Relaxed structures from a DFT study of these cases:
- an O vacancy with added 2 H near the interface of monoclinic HfO2(001) on amorphous SiO2
- an O vacancy near the interface of monoclinic HfO2(001) on amorphous SiO2

They can include metastable forms and reference structures, such as a clean host or a free molecule. Learned potentials proposed many of the starting structures, and made any amorphous part.

A periodic cell (H2Hf50O177Si39, charge -1, net moment 1 μB), relaxed in r2SCAN:
268
Lattice="11.4649 0 0 0.1224 11.5557 0 0 0 26.6217" pbc="T T T"
O 0.534 4.082 0.039
O 10.496 1.834 0.088
O 2.879 8.648 0.08
O 7.939 8.837 0.099
O 3.456 11.325 0.072
O 1.176 6.731 0.197
O 6.165 4.171 0.288
O 2.785 2.3 0.501
O 9.645 5.297 0.512
O 0.587 9.313 0.507
O 7.452 0.246 0.623
O 5.457 7.016 0.749
Hf 5.675 11.405 0.697
Hf 3.546 6.785 0.953
Hf 9.996 9.018 0.974
Hf 0.784 2.235 1.21
Hf 7.769 4.49 1.236
Hf 9.128 0.785 1.397
Hf 4.742 3.198 1.379
Hf 2.416 10.104 1.542
Hf 0.141 5.585 1.578
O 3.622 4.899 1.731
Hf 6.831 7.983 1.673
O 1.198 0.316 1.755
O 8.316 2.684 1.788
O 5.87 9.725 1.878
O 10.638 7.355 1.987
O 5.487 1.448 2.349
O 10.143 10.689 2.39
O 0.927 3.775 2.528
O 7.761 6.165 2.453
O 3.305 8.36 2.554
O 10.823 1.751 2.721
O 8.624 8.671 2.712
O 3.882 10.975 2.748
O 6.307 4.021 2.811
O 1.697 6.279 2.8
O 3.568 2.863 3.22
O 10.348 5.125 3.223
O 8.165 0.566 3.286
O 1.269 9.747 3.266
O 5.906 7.585 3.49
Hf 0.226 0.012 3.647
Hf 7.164 2.302 3.686
Hf 2.637 4.625 3.69
Hf 9.51 6.978 3.71
Hf 4.854 9.357 3.741
Hf 3.995 1.059 4.02
Hf 10.877 3.358 4.147
Hf 1.793 7.938 4.128
Hf 8.683 10.301 4.099
Hf 6.338 5.689 4.172
O 1.956 0.8 4.379
O 6.668 10.043 4.436
O 8.872 3.064 4.473
O 4.34 5.398 4.455
O 11.247 7.569 4.545
O 5.89 1.319 5.021
O 10.571 10.558 5.035
O 1.334 3.645 5.08
O 8.244 5.934 5.105
O 3.672 8.257 5.147
O 11.167 1.475 5.312
O 4.388 10.735 5.329
O 6.623 3.787 5.377
O 2.087 6.09 5.397
O 8.969 8.391 5.36
O 3.619 2.046 5.89
O 1.387 8.97 5.917
O 8.301 11.269 5.934
O 10.522 4.376 5.951
O 5.978 6.584 6.043
Hf 1.612 1.743 6.27
Hf 8.501 4.056 6.349
Hf 10.87 8.63 6.34
Hf 6.295 10.957 6.296
Hf 3.947 6.362 6.375
Hf 9.924 0.422 6.708
Hf 5.342 2.75 6.713
Hf 3.132 9.659 6.744
Hf 0.799 5.075 6.78
Hf 7.722 7.342 6.791
O 2.152 11.446 7.007
O 8.948 2.214 7.065
O 4.392 4.536 7.116
O 6.719 9.109 7.066
O 11.343 6.87 7.212
O 6.24 1.046 7.643
O 10.911 10.277 7.639
O 1.684 3.354 7.683
O 8.607 5.649 7.756
O 4.029 7.958 7.75
O 0.126 1.3 7.909
O 4.809 10.526 7.918
O 7.039 3.629 8.002
O 2.477 5.92 8.031
O 9.372 8.203 8.02
O 8.88 0.102 8.531
O 4.317 2.442 8.525
O 2.048 9.316 8.517
O 11.205 4.733 8.592
O 6.693 7.03 8.674
Hf 7.93 1.888 8.909
Hf 5.679 8.803 8.932
Hf 1.124 11.137 8.863
Hf 3.366 4.219 8.974
Hf 10.258 6.523 9.067
Hf 4.766 0.618 9.297
Hf 0.21 2.911 9.336
Hf 9.396 9.834 9.363
Hf 7.136 5.203 9.459
Hf 2.521 7.561 9.473
O 2.753 0.292 9.612
O 9.666 2.55 9.717
O 7.412 9.543 9.673
O 5.123 4.885 9.858
O 0.56 7.086 9.919
O 6.656 0.867 10.244
O 11.29 10.146 10.197
O 2.074 3.187 10.271
O 9.002 5.428 10.392
O 4.464 7.746 10.378
O 0.502 0.999 10.5
O 5.152 10.239 10.501
O 7.389 3.312 10.595
O 2.869 5.61 10.646
O 9.735 7.939 10.708
O 4.384 1.624 11.069
O 2.122 8.789 11.131
O 11.301 3.903 11.197
O 8.968 10.96 11.169
Hf 2.373 1.218 11.488
O 6.739 6.098 11.5
Hf 9.276 3.564 11.557
Hf 7.037 10.399 11.597
Hf 4.743 5.886 11.655
Hf 0.152 8.219 11.732
Hf 10.793 11.482 11.787
Hf 6.218 2.137 11.911
Hf 3.906 9.444 11.927
Hf 1.579 4.579 12.023
H 9.951 1.773 12.15
Hf 8.455 6.986 12.34
O 7.577 8.705 12.331
O 3.026 11.129 12.283
O 5.11 3.878 12.567
O 1.48 6.827 12.61
O 11.037 9.796 12.727
O 2.592 2.887 12.789
O 6.722 0.445 12.888
O 4.044 7.616 12.958
O 0.664 0.658 13.124
O 7.96 2.713 13.056
O 9.328 4.921 13.051
O 10.508 7.026 13.162
O 5.415 10.199 13.15
O 3.299 5.33 13.299
O 4.846 1.663 13.619
Si 4.021 3.108 13.561
O 0.459 4.709 13.634
Si 2.755 6.835 13.601
Si 10.58 5.529 13.91
Si 5.4 0.055 14.076
O 1.686 9.813 14.218
Si 8.836 1.965 14.267
O 8.081 6.902 14.333
H 10.139 2.659 14.41
Si 0.921 11.287 14.438
O 4.202 11.204 14.998
O 3.722 3.458 15.075
O 2.393 7.408 15.075
O 10.926 11.018 15.137
O 6.391 0.281 15.377
O 10.396 5.35 15.515
Si 1.775 8.844 15.532
O 9.148 9.016 15.502
O 1.701 0.442 15.595
O 8.126 2.131 15.744
Si 8.267 7.654 15.726
Si 10.469 9.75 16.046
O 0.264 8.711 16.083
Si 3.14 11.209 16.16
Si 6.794 1.456 16.391
O 6.822 7.977 16.361
Si 4.382 3.563 16.526
O 5.712 2.657 16.585
O 2.709 9.672 16.569
O 4.649 5.142 16.737
O 8.973 6.827 16.966
Si 10.215 5.805 17.051
O 3.521 0.413 17.493
O 10.176 10.287 17.532
O 3.271 3.061 17.587
O 0.093 6.55 17.56
O 4.584 7.697 17.571
Si 6.074 8.338 17.727
O 7.047 0.826 17.866
Si 4.161 6.165 17.889
O 6.207 9.928 17.885
O 2.583 6.063 18.117
O 9.993 4.637 18.197
Si 3.01 1.674 18.366
O 1.442 1.504 18.703
Si 1.152 6.385 18.757
Si 6.92 11.067 18.783
O 6.647 7.694 19.124
Si 9.968 10.554 19.096
O 4.951 5.677 19.216
O 8.37 10.631 19.393
O 10.612 0.357 19.504
O 1.264 7.736 19.618
O 3.918 1.723 19.692
Si 10.697 4.362 19.66
O 0.632 5.18 19.704
Si 0.312 1.409 19.859
O 11.021 2.821 19.958
Si 6.126 6.445 20.006
O 10.667 9.367 19.961
O 5.851 11.303 19.975
O 7.364 5.463 20.289
Si 0.663 8.919 20.507
O 1.745 10.139 20.474
Si 4.742 0.786 20.709
O 9.777 4.847 20.906
O 1.082 0.996 21.248
O 5.456 6.841 21.444
O 5.776 1.73 21.507
Si 8.308 5.016 21.521
O 3.592 0.027 21.6
Si 2.12 11.247 21.614
O 5.201 4.218 21.967
O 7.723 3.597 22.113
O 0.518 8.456 22.059
Si 6.218 3.015 22.352
Si 5.024 5.728 22.539
O 8.287 6.193 22.663
O 1.659 10.6 23.049
O 3.537 5.857 23.097
Si 0.707 9.308 23.418
O 5.995 5.854 23.829
O 6.061 2.497 23.889
Si 7.395 6.614 23.97
O 10.73 9.773 23.958
O 7.124 8.179 24.24
O 10.142 0.685 24.314
O 1.712 4.682 24.348
O 11.241 2.98 24.401
O 8.256 10.438 24.503
O 3.536 1.444 24.576
Si 3.219 5.191 24.551
O 1.319 8.385 24.592
O 10.711 5.498 24.742
Si 9.792 10.763 24.801
Si 4.813 2.445 24.894
O 4.145 3.905 24.92
Si 0.334 4.356 25.052
Si 11.099 1.604 25.192
O 8.148 6.026 25.285
Si 7.263 9.419 25.295
O 1.134 1.065 25.651
O 3.449 6.236 25.702
O 5.928 10.194 25.72
Si 9.688 6.214 25.765
Si 2.767 1.097 25.965
O 10.141 7.723 25.995
Si 1.378 8.215 26.192
O 5.225 1.839 26.36
O 9.97 10.767 26.417

A periodic cell (H2Hf50O177Si39), relaxed in r2SCAN:
268
Lattice="11.4649 0 0 0.1224 11.5557 0 0 0 26.6217" pbc="T T T"
O 0.52 4.092 0.039
O 10.476 1.843 0.08
O 2.879 8.658 0.079
O 7.933 8.872 0.124
O 3.438 11.328 0.085
O 1.181 6.736 0.211
O 6.099 4.178 0.281
O 2.755 2.304 0.495
O 0.582 9.312 0.505
O 7.445 0.273 0.608
O 9.645 5.297 0.563
O 5.471 7.027 0.74
Hf 5.668 11.429 0.67
Hf 3.558 6.799 0.919
Hf 9.985 9.039 0.971
Hf 0.758 2.255 1.207
Hf 7.712 4.527 1.213
Hf 9.107 0.821 1.391
Hf 4.689 3.21 1.37
Hf 2.392 10.115 1.54
Hf 0.121 5.603 1.584
O 3.579 4.927 1.736
Hf 6.815 8.019 1.684
O 1.17 0.334 1.761
O 8.277 2.723 1.78
O 5.831 9.754 1.876
O 10.617 7.379 1.999
O 5.451 1.472 2.348
O 10.108 10.719 2.38
O 0.895 3.793 2.534
O 7.734 6.19 2.458
O 3.273 8.374 2.555
O 10.792 1.777 2.728
O 8.601 8.697 2.735
O 6.269 4.058 2.804
O 1.647 6.297 2.836
O 3.832 10.993 2.773
O 3.523 2.885 3.22
O 8.129 0.597 3.281
O 10.334 5.16 3.257
O 1.23 9.767 3.264
O 5.871 7.613 3.493
Hf 0.198 0.032 3.641
Hf 7.122 2.334 3.67
Hf 2.6 4.652 3.693
Hf 9.486 7.003 3.717
Hf 4.815 9.383 3.739
Hf 3.953 1.085 4.017
Hf 10.84 3.385 4.149
Hf 1.754 7.963 4.121
Hf 8.649 10.338 4.093
Hf 6.306 5.72 4.166
O 1.913 0.827 4.397
O 6.633 10.07 4.446
O 8.831 3.092 4.478
O 4.303 5.432 4.464
O 11.207 7.613 4.56
O 5.846 1.353 5.02
O 10.527 10.601 5.033
O 1.292 3.679 5.094
O 8.206 5.967 5.115
O 3.627 8.291 5.15
O 11.131 1.515 5.333
O 4.35 10.769 5.337
O 6.575 3.82 5.371
O 2.042 6.119 5.417
O 8.937 8.423 5.406
O 3.571 2.082 5.894
O 1.339 9.011 5.915
O 8.259 11.32 5.933
O 10.479 4.389 5.978
O 5.945 6.622 6.053
Hf 1.571 1.784 6.279
Hf 8.455 4.098 6.339
Hf 6.255 10.995 6.29
Hf 3.912 6.394 6.363
Hf 10.836 8.651 6.356
Hf 9.879 0.476 6.686
Hf 5.294 2.787 6.7
Hf 3.078 9.709 6.729
Hf 0.746 5.109 6.784
Hf 7.685 7.373 6.806
O 2.097 11.495 7.033
O 8.904 2.267 7.087
O 4.337 4.568 7.126
O 6.687 9.151 7.089
O 11.252 6.875 7.208
O 6.181 1.089 7.64
O 10.839 10.329 7.638
O 1.622 3.389 7.711
O 3.973 8.003 7.749
O 8.555 5.676 7.776
O 4.757 10.562 7.923
O 0.066 1.335 7.961
O 6.968 3.673 7.987
O 2.431 5.958 8.025
O 9.328 8.22 8.122
O 8.815 0.169 8.519
O 4.252 2.476 8.535
O 1.977 9.363 8.483
O 11.178 4.777 8.663
O 6.631 7.063 8.692
Hf 7.874 1.955 8.907
Hf 5.637 8.84 8.933
Hf 1.049 11.165 8.883
Hf 3.292 4.247 8.965
Hf 10.204 6.53 9.121
Hf 4.702 0.646 9.273
Hf 9.327 9.95 9.315
Hf 0.137 2.933 9.379
Hf 7.056 5.223 9.445
Hf 2.487 7.602 9.394
O 2.674 0.31 9.645
O 7.359 9.586 9.683
O 9.6 2.626 9.763
O 0.513 7.237 9.825
O 5.017 4.941 9.878
O 6.573 0.891 10.223
O 11.213 10.157 10.207
O 2.026 3.217 10.313
O 8.872 5.456 10.417
O 4.408 7.761 10.38
O 7.298 3.339 10.54
O 5.098 10.275 10.501
O 0.402 1.037 10.603
O 2.72 5.683 10.655
O 9.763 7.788 10.978
O 2.122 8.92 11.029
O 4.312 1.62 11.083
O 8.917 10.923 11.118
O 11.268 3.869 11.305
Hf 2.31 1.26 11.478
Hf 4.6 5.987 11.637
O 6.617 6.11 11.559
Hf 0.179 8.488 11.578
Hf 7.009 10.461 11.599
Hf 9.221 3.557 11.664
Hf 6.158 2.229 11.829
Hf 10.471 0.074 11.94
Hf 3.818 9.56 11.908
Hf 1.531 4.589 12.054
Hf 8.312 6.953 12.299
O 7.413 8.706 12.288
O 2.853 11.177 12.379
O 4.967 3.879 12.539
O 1.176 7.073 12.727
O 7.125 0.672 12.809
O 10.952 9.852 12.768
O 2.514 2.888 12.851
O 7.734 3.024 13.026
O 9.581 5.199 13.031
O 3.846 7.79 12.954
O 5.382 10.509 13.081
O 3.149 5.506 13.231
O 0.439 0.795 13.349
Si 8.477 1.518 13.483
H 9.347 0.185 13.636
O 4.742 1.587 13.634
Si 3.974 3.071 13.566
Si 2.555 6.985 13.598
H 11.003 2.314 13.803
O 10.24 2.931 13.839
O 0.623 4.75 13.825
Si 10.552 4.54 14.186
Si 5.027 0.047 14.261
O 8.279 7.006 14.297
O 1.542 9.899 14.356
Si 0.777 11.355 14.611
O 3.825 3.552 15.057
O 2.332 7.479 15.121
O 3.928 11.028 15.112
O 8.205 1.667 15.152
O 6.154 0.213 15.376
O 10.842 11.028 15.364
Si 1.614 8.85 15.611
O 9.013 9.101 15.654
O 1.581 0.519 15.757
O 10.27 4.737 15.752
Si 8.371 7.609 15.771
Si 6.944 1.403 16.128
O 0.097 8.584 16.073
Si 10.391 9.717 16.189
O 5.996 2.743 16.336
Si 2.928 11.181 16.354
Si 4.621 3.606 16.458
O 6.921 7.707 16.467
O 4.78 5.19 16.741
O 2.436 9.672 16.755
O 9.241 6.766 16.875
Si 10.304 5.587 17.129
O 0.31 6.202 17.417
O 3.583 3.021 17.543
O 3.464 0.378 17.611
O 7.249 0.82 17.621
O 4.701 7.73 17.674
O 10.236 10.123 17.719
Si 6.232 8.292 17.794
O 6.503 9.876 17.82
Si 4.303 6.173 17.944
O 2.739 6.082 18.277
Si 3.114 1.754 18.407
O 9.994 4.657 18.446
O 1.533 1.785 18.715
Si 1.225 6.328 18.745
Si 7.072 11.146 18.654
O 5.154 5.634 19.211
O 6.776 7.706 19.225
Si 10.053 10.649 19.212
O 10.779 0.449 19.402
O 1.066 7.772 19.445
O 8.462 10.853 19.455
O 5.904 11.424 19.736
O 3.971 1.8 19.761
O 0.714 5.213 19.804
Si 0.445 1.488 19.884
Si 10.781 4.391 19.868
Si 6.26 6.427 20.072
O 11.117 2.852 20.173
O 10.692 9.542 20.208
O 7.508 5.473 20.396
O 1.865 10.049 20.438
Si 0.694 8.912 20.508
Si 4.845 0.79 20.662
O 9.896 4.871 21.138
O 1.248 0.936 21.197
O 5.899 1.67 21.511
O 5.512 6.796 21.478
O 3.858 11.493 21.523
Si 2.256 11.168 21.564
Si 8.389 5.009 21.668
O 5.251 4.167 21.958
O 0.639 8.382 22.047
O 7.776 3.579 22.203
Si 6.271 2.974 22.372
Si 5.047 5.669 22.545
O 8.309 6.172 22.817
O 1.77 10.543 23.004
O 3.544 5.805 23.061
Si 0.781 9.28 23.388
O 6.039 2.469 23.903
O 5.974 5.788 23.872
O 10.807 9.793 23.906
Si 7.35 6.575 24.074
O 10.13 0.682 24.299
O 1.663 4.752 24.345
O 7.064 8.139 24.313
O 11.251 2.975 24.398
Si 3.195 5.19 24.529
O 8.298 10.365 24.466
O 3.509 1.418 24.573
O 1.336 8.364 24.596
O 10.636 5.471 24.764
Si 9.827 10.736 24.765
Si 4.776 2.431 24.886
O 4.083 3.88 24.907
Si 0.304 4.365 25.053
Si 11.082 1.599 25.183
Si 7.269 9.42 25.299
O 8.078 6.006 25.422
O 1.109 1.047 25.655
O 3.461 6.239 25.676
O 5.945 10.23 25.702
Si 9.653 6.204 25.81
Si 2.739 1.09 25.965
O 10.111 7.716 26.006
Si 1.38 8.217 26.194
O 5.188 1.84 26.361
O 9.983 10.755 26.386

A periodic cell (H2Hf50O177Si39, charge +4), relaxed in r2SCAN:
268
Lattice="11.4649 0 0 0.1224 11.5557 0 0 0 26.6217" pbc="T T T"
O 0.534 4.064 0.006
O 10.456 1.833 0.071
O 2.863 8.625 0.064
O 7.913 8.841 0.103
O 3.41 11.3 0.076
O 1.176 6.708 0.2
O 6.061 4.139 0.27
O 2.746 2.268 0.482
O 9.621 5.248 0.538
O 0.56 9.279 0.48
O 7.412 0.246 0.595
Hf 5.644 11.381 0.596
O 5.462 6.973 0.713
Hf 3.546 6.751 0.846
Hf 9.966 8.989 0.934
Hf 0.746 2.208 1.172
Hf 7.688 4.479 1.177
Hf 4.646 3.162 1.327
Hf 9.089 0.769 1.355
Hf 0.093 5.554 1.532
Hf 2.359 10.069 1.511
Hf 6.785 7.993 1.638
O 3.54 4.889 1.731
O 1.144 0.287 1.776
O 8.241 2.673 1.786
O 5.777 9.713 1.862
O 10.598 7.333 2.002
O 5.408 1.433 2.346
O 7.7 6.142 2.435
O 10.08 10.669 2.402
O 0.849 3.745 2.512
O 3.226 8.317 2.547
O 10.763 1.718 2.724
O 8.566 8.648 2.716
O 6.235 4.009 2.789
O 1.578 6.235 2.848
O 3.772 10.929 2.796
O 3.447 2.807 3.193
O 10.267 5.079 3.217
O 1.171 9.692 3.249
O 8.08 0.526 3.261
O 5.833 7.553 3.471
Hf 7.066 2.255 3.611
Hf 2.554 4.585 3.64
Hf 0.269 11.51 3.611
Hf 9.439 6.926 3.658
Hf 4.766 9.309 3.704
Hf 3.905 1.025 3.98
Hf 10.79 3.321 4.096
Hf 6.256 5.66 4.104
Hf 1.705 7.9 4.078
Hf 8.61 10.279 4.058
O 1.868 0.721 4.433
O 6.593 10.008 4.443
O 8.785 2.983 4.501
O 4.254 5.355 4.458
O 11.159 7.512 4.585
O 5.788 1.269 5.024
O 1.227 3.584 5.089
O 8.141 5.884 5.099
O 3.567 8.199 5.143
O 10.483 10.497 5.077
O 11.07 1.423 5.356
O 6.515 3.735 5.359
O 1.984 6.026 5.423
O 8.872 8.347 5.375
O 4.298 10.667 5.363
O 3.514 2.022 5.879
O 10.414 4.365 5.933
O 1.292 8.962 5.919
O 8.215 11.28 5.933
O 5.883 6.552 6.033
Hf 1.525 1.69 6.238
Hf 6.214 10.929 6.244
Hf 8.407 4.008 6.272
Hf 3.863 6.305 6.309
Hf 10.785 8.587 6.294
Hf 9.836 0.379 6.695
Hf 5.239 2.703 6.653
Hf 0.692 5.003 6.722
Hf 7.612 7.316 6.721
Hf 3.036 9.609 6.704
O 4.27 4.477 7.133
O 6.609 9.082 7.082
O 2.087 11.42 7.123
O 8.92 2.209 7.175
O 11.252 6.813 7.261
O 6.137 1.017 7.669
O 1.551 3.314 7.717
O 3.907 7.912 7.744
O 10.816 10.23 7.721
O 8.483 5.624 7.759
O 0.018 1.23 7.999
O 6.922 3.588 7.962
O 2.348 5.856 8.043
O 9.277 8.163 8.038
O 4.695 10.484 7.972
O 4.157 2.353 8.518
O 1.899 9.228 8.535
O 8.746 0.034 8.553
O 11.002 4.614 8.605
O 6.563 7.003 8.672
Hf 7.787 1.82 8.856
Hf 3.227 4.135 8.926
Hf 5.572 8.762 8.889
Hf 1.03 11.059 8.876
Hf 10.117 6.432 8.972
Hf 4.619 0.56 9.269
Hf 0.082 2.826 9.338
Hf 6.972 5.151 9.331
Hf 2.395 7.454 9.346
Hf 9.348 9.779 9.308
O 7.364 9.482 9.669
O 2.641 0.104 9.792
O 4.984 4.908 9.807
O 9.516 2.346 9.978
O 0.411 6.952 9.969
O 6.504 0.806 10.269
O 1.903 3.084 10.302
O 4.249 7.715 10.335
O 8.813 5.36 10.41
O 11.181 10.016 10.373
O 7.174 3.299 10.523
O 0.355 0.918 10.622
O 5.079 10.128 10.597
O 2.711 5.548 10.66
O 9.562 7.869 10.781
O 4.221 1.629 11.052
O 1.894 8.74 11.141
O 11.12 3.863 11.247
O 8.9 11.076 11.211
Hf 9.085 3.656 11.405
Hf 7.009 10.447 11.431
Hf 2.31 1.115 11.587
Hf 4.622 5.905 11.568
O 6.616 6.189 11.552
Hf 11.494 7.946 11.683
Hf 5.974 2.15 11.83
Hf 3.617 9.327 11.812
Hf 10.726 11.367 11.845
Hf 1.459 4.474 11.967
Hf 8.222 7.131 12.343
O 5.03 3.966 12.445
O 7.352 8.858 12.484
O 3.239 11.105 12.469
O 2.548 2.89 12.793
O 1.339 6.797 12.785
O 6.107 0.136 12.866
O 7.767 2.49 12.874
O 10.24 6.293 12.907
O 10.691 9.515 12.87
O 3.904 7.635 12.957
O 0.729 0.381 13.088
O 3.261 5.283 13.288
Si 3.897 3.446 13.577
O 9.552 3.842 13.567
O 4.799 1.96 13.694
O 0.6 4.507 13.743
Si 2.688 6.779 13.688
H 10.195 9.358 13.706
O 9.677 1.131 13.775
Si 10.617 5.09 14.018
Si 8.779 2.476 14.149
O 1.725 9.637 14.249
Si 5.415 0.554 14.282
O 8.171 6.92 14.337
H 10.097 0.638 14.525
Si 1.136 11.163 14.475
O 4.542 11.085 14.993
O 3.728 3.635 15.137
O 2.467 7.322 15.192
O 11.146 10.992 15.248
O 6.587 0.852 15.316
O 9.491 8.959 15.326
O 2.021 0.409 15.43
O 10.387 5.119 15.594
O 8.346 2.558 15.689
Si 8.497 7.664 15.738
Si 1.944 8.789 15.66
Si 10.644 9.719 16.203
Si 3.408 11.221 16.161
O 7.127 8.087 16.434
O 0.49 8.774 16.353
Si 6.991 1.934 16.454
O 2.958 9.7 16.533
O 5.92 3.13 16.551
Si 4.462 3.862 16.551
O 4.589 5.458 16.65
O 9.308 6.904 16.926
Si 10.414 5.735 17.104
O 3.751 0.596 17.372
O 0.43 6.305 17.385
O 3.477 3.228 17.644
O 4.837 7.943 17.588
O 10.064 10.218 17.579
O 7.17 1.141 17.835
Si 6.348 8.529 17.783
O 6.532 10.133 17.758
Si 4.355 6.429 17.93
Si 3.179 1.805 18.346
O 10.09 4.714 18.327
O 2.823 6.391 18.378
O 1.607 1.59 18.583
Si 7.045 11.325 18.734
Si 1.273 6.444 18.771
O 5.311 5.801 19.061
Si 10.023 10.727 19.135
O 10.804 0.487 19.232
O 6.858 7.905 19.205
O 0.973 7.859 19.447
O 8.463 10.999 19.437
O 3.996 1.799 19.71
Si 0.492 1.478 19.77
Si 10.849 4.424 19.778
O 0.773 5.268 19.756
O 5.869 11.409 19.819
O 11.226 2.884 19.968
Si 6.354 6.578 20.021
O 10.643 9.611 20.108
O 7.596 5.617 20.335
O 1.824 10.098 20.445
Si 0.628 8.992 20.512
Si 4.809 0.821 20.705
O 9.928 4.836 21.038
O 1.205 0.975 21.143
O 5.527 6.854 21.403
O 5.881 1.707 21.506
O 3.677 0.006 21.556
Si 8.433 5.039 21.597
Si 2.204 11.217 21.575
O 5.258 4.21 21.858
O 0.532 8.457 22.037
O 7.774 3.622 22.108
Si 6.271 3.03 22.328
Si 5.058 5.707 22.456
O 8.375 6.165 22.784
O 3.559 5.816 23
O 1.698 10.595 23.009
Si 0.737 9.31 23.397
O 5.995 5.789 23.78
O 6.036 2.531 23.867
Si 7.377 6.551 24.015
O 10.776 9.784 23.977
O 10.095 0.682 24.307
O 1.66 4.76 24.288
O 7.099 8.115 24.267
O 11.264 2.956 24.368
O 3.502 1.398 24.545
Si 3.198 5.182 24.454
O 8.262 10.383 24.48
O 1.328 8.358 24.566
O 10.638 5.446 24.745
Si 4.769 2.427 24.842
Si 9.787 10.748 24.785
O 4.057 3.866 24.882
Si 0.318 4.348 25.012
Si 11.067 1.597 25.166
Si 7.256 9.382 25.263
O 8.063 5.965 25.384
O 3.456 6.225 25.617
O 1.09 1.038 25.67
O 5.913 10.161 25.678
Si 9.632 6.155 25.777
Si 2.732 1.065 25.933
O 10.094 7.665 26.012
Si 1.364 8.186 26.159
O 5.172 1.807 26.322
O 9.94 10.757 26.418
